- In2S3 [R-3c], +3.6% shear strain between [11-20] and [1-100]: BEEF-vdW (remark: doubtful) direction-averaged hole mass mh (harmonic mean) 0.697 m0